First-principles data

At the a learned potential, in random cells that it relaxed and DFT didn't level, TaMoB2 (Amm2) (pair: Mo Ta) shows an ordering energy by a learned potential, in cells that it relaxed and DFT didn't of 12 meV per atom.

According to r²SCAN, the (101̄2) face of Sc₃P₂Te (No. 194) has a surface energy of 1.09 J/m2.

At the linear response in r²SCAN level, Ni₃As₂ (No. 72) shows an electron-phonon coupling λ of 0.38.

According to strained cells' levels (r²SCAN, without spin-orbit coupling), Bi₃SbSe₆ (No. 11) has an electrons' deformation potential of 3.7 eV.

According to r²SCAN, the (0 0 1) face of Ti₃Hf₂C₄ (No. 12) has a surface energy of 2.34 J/m2.

According to r²SCAN, Ca5VO6 (C2/m) has a density of 3.69 g/cm³, an energy above competing phases of 35 meV/atom and a cohesive energy of 5.71 eV/atom.

According to r²SCAN, Cd₃Sc (No. 194) has a formation energy of -0.25 eV/atom.

According to r²SCAN+rVV10, Hf₃Te₂ (No. 139) has a plasma frequency along a of 3.67 eV, a plasma frequency along b of 3.67 eV, a plasma frequency along c of 1.29 eV and a highest plasma frequency of any direction of 3.67 eV.

At the DD-r²SCANH with spin-orbit coupling level, Ag₄SeO₄Te (No. 198) shows an excess of the least direct gap over the band gap by DD-r2SCANH of 0.06 eV.

At the r²SCAN level, ZnSrH₄ (No. 88) shows a volume of 12.4 Å³/atom.

At the PBEsol with the coupling to phonons level, rock-salt YSe shows a Sommerfeld coefficient γ of 4.07 mJ/(mol K²).

According to Boltzmann equation in r²SCAN, CdCu₂SiSe₃S (No. 8) has a share of the lattice thermal conductivity that is tunnelling between modes at 300 K by the Boltzmann equation in r2SCAN of 3.20 %, a ratio of the best direction's lattice thermal conductivity to the worst's at 300 K by the Boltzmann equation in r2SCAN of 1.20, a lattice thermal conductivity in its worst direction at 300 K by the Boltzmann equation in r2SCAN of 2.92 W/(m K), a mean width of the phonons, as a share of their frequency, at 300 K by the Boltzmann equation in r2SCAN of 3.45 % and a mean lattice thermal conductivity in r2SCAN at 300 K of 3.23 W/(m K).

At the r²SCAN level, CaO₃ (No. 41) shows a density of 3.03 g/cm³, an energy above competing phases of 89 meV/atom and a cohesive energy of 4.19 eV/atom.

At the r²SCAN+U level, VZrO₄ (No. 13) shows a magnetic moment of 0.00 μB/atom.

At the linear response in r²SCAN level, TaTi₅N₆ (No. 12) shows an electron-phonon coupling λ of 0.99.

At the r²SCAN level, RuPb₂CaO₆ (No. 148) shows a magnetic moment of 0.20 μB/atom.